Simulation summary

PBE0-D3(BJ) predicts that gaseous SbHCl2 has a Sb-H internuclear separation (center-ligand) of 1.717 Å, a Sb-Cl internuclear separation (center-ligand) of 2.344 Å, a central Sb atomic charge from intrinsic atomic orbitals of 0.84 e and a net atomic charge of the central antimony atom by Bader partitioning of 1.42 e. ωB97X-D3(BJ) gives gaseous SbHMe⁺ (singlet, cation of: hydrido(methyl)antimony) a central atom–ligand distance d(Sb–H) of 1.700 Å, a Sb–C distance of 2.093 Å and a C–Sb–H interatomic angle of 93 deg.